First-principles data

Calculations on Ba6Mg23 [Fm-3m] (element: Ba) with DFT-r2SCAN yield an average binding energy per Ba atom of 1.83 eV, a volume change upon barium uptake relative to the barium-free structure of 16.6 % and an energy of the fully Ba-extracted structure relative to competing phases of 372 meV/atom.